Formula  Case  Theory  Remark  ΔE_B(O 1s, initial state) with respect to the pristine-film O average [eV]  Initial-state chemical shift of the O 1s XPS binding energy from the same atom's defect-free value [eV]
a-InGaZnO4  O atom (bonded to 2 Ga and 1 Zn; 2.80 Å from the defect) at an O vacancy holding two H (charge 0; as two H on metals; the missing O was bonded to 1 Ga and 3 Zn; nearest metals Zn at 1.7 Å, Zn at 1.9 Å, Zn at 2.5 Å, Ga at 3.1 Å and In at 3.4 Å)  r2SCAN  not checked against measurements; a learned potential made the glass; with the core hole its sign may differ  0.16  0.06